Crystal  Space group  Case  Theory  Remark  Result
Sr2SnO4  Cmce  at 5 GPa  r²SCAN+D3(BJ)  -  volume 14.2 Å³ per atom
RuNi2Cu  P-6m2  uniaxial strain ∥ [1-100]: -2.25%  r2SCAN  -  density of states within about 0.2 eV of the Fermi energy 1.004 states/eV per atom; Fermi-surface average of v_F 3.407 10⁵ m/s; free-carrier plasma energy averaged over all directions 6.182 eV; ρ × λ (directional average) 6.387 10⁻¹⁶ Ω m²; strain energy 4.407 meV atom⁻¹; uniaxial stress σ (positive in tension) -5.661 GPa
CaZrCo2  P4/mmm  -  HLE17  doubtful  density of states within about 0.2 eV of the Fermi energy 0.534 states/eV per atom; Fermi-surface average of v_F 4.248 10⁵ m/s
Ag3AsSe4  P-43m  -  BLYP  -  K_0 37 GPa
SrAg2S2  P-3m1  -  PBEsol  -  hole eff. mass (directional harmonic avg.) 0.317 m_e; Voigt–Reuss–Hill shear modulus 26.78 GPa; polycrystalline Young's modulus (Hill) 70.76 GPa; C11 108.9 GPa; C12 47.23 GPa
Sr4SiGeO8  F222  +2.25% shear deformation between [100] and [001]  B3LYP  -  lowest optical phonon frequency at Γ (imaginary shown as negative) 74.44 cm⁻¹
PtNiCu2  Pmm2  -  LDA  -  magnetization M 0.03 μB per atom
HgZn2SSe2  Cm  -  HSE06  -  calculated E_g^dir 1.438 eV